Calculations on AlInN2 (Pmc2_1, No. 26) with MACE-MPA-0+D3(BJ) (machine-learned potential) yield an energy of mixing from InN and AlN in the P63mc structure of 27.65 meV/atom.
With HSE06@PBE, we obtain for the (10-10) facet of magnesium telluride (MgTe) (P6_3mc, No. 186) (11.8 Å thick film) a theoretical band gap of 2.8 eV. In experiments on bulk MgTe (phase not stated), the band gap is 3.49 eV.
Calculations on a neutral aluminum vacancy (VAl) (next to 1 As and 3 P) in Al2As3In2P (R3m, No. 160) (32-atom simulation cell) with DFT (LDA) yield a mean outward shift of the defect site's first shell of neighbours of -0.540 Å and a largest shift of a host atom of 2.084 Å.
Calculations on the (11-20) surface of MgZnO2 (R-3m) (7.5 Å film) with MACE-MPA-0+D3(BJ) (machine-learned potential) yield a surface energy of 2.2 J/m2.